Calculated properties

With rev-vdW-DF2, we obtain for the decomposition of surface-bound CH$_{3}$C(CH$_{2}$)(CH$_{3}$)NH$_{2}$ to surface-bound CH$_{3}$C(CH)(CH$_{3}$)NH$_{2}$ and hydrogen adatom on Co(0001) a C-H bond length in the transition state (breaking bond) of 1.61 Å, an imaginary frequency of the transition state (magnitude, rigid slab) of 876 cm-1, a Bader charge on the adsorbate in the transition state (net) of -0.37 e and a zero-point energy contribution to the forward activation barrier of -0.14 eV.
Calculations on gaseous TaH2(CH3O)3 with ωB97X-D3(BJ) yield an electric dipole magnitude of 1.47 D.
With transition-state theory on HSE06-D3(BJ)//r²SCAN+rVV10 with a ωB97M-V cluster correction, we obtain for the reaction O-B(NMe2)2* + H2O → O-B(NMe2)(OH)* + HNMe2 (co-reactant's ligand exchange; following O-H* + B(NMe2)3 → O-B(NMe2)2* + HNMe2; the grafted B is bonded to one O of the surface) on α-cristobalite SiO2(101) with 4.9 single silanols per nm² (1.63 nm² cell) (remark: r2SCAN+rVV10 missed its lab check on barriers; a lower path may exist) a common logarithm of the rate coefficient in s⁻¹ for reaction from the adsorbed state at T = 300 °C of 4.1 and a common logarithm of the rate coefficient in s⁻¹ for reaction from the adsorbed state at T = 400 °C of 5.3.
With r2SCAN meta-GGA, we obtain for He$_{i}$ diffusion in cubic boron monoarsenide (path: the lowest for long-range travel, charge 0) (remark: not checked against measurements) a migration energy E$_{m}$ at ΔV/V$_{0}$ = -1.5% (hydrostatic) of 1.296 eV, a migration energy E$_{m}$ at ΔV/V$_{0}$ = +1.5% (hydrostatic) of 1.238 eV, a migration energy at -2% biaxial strain in the (001) plane for the most favorable orientation of 1.321 eV, a migration energy at +2% biaxial strain in the (001) plane for the most favorable orientation of 1.202 eV, a diffusion barrier for the most favourable orientation under uniaxial [110] loading, strain -1% of 1.247 eV and a diffusion barrier for the most favourable orientation under uniaxial [110] loading, strain +1% of 1.219 eV.